Computed values

Within harmonic transition-state theory on RPBE//rev-vdW-DF2, RuH2(PF3)4* → RuH2(PF3)3* + PF3* on CO-precovered Ru(0001) (5.7 CO/nm²) (cell cross-section 1.59 nm^2) (remark: further bonds break past the saddle) is found to have a log10 of the reverse reaction rate per site in s⁻¹ at unit coverages and 300 °C of -8.2 and a log10 γ (reaction probability per gas-phase collision with the surface, no blocking by the layer, 300 °C) of -24.3.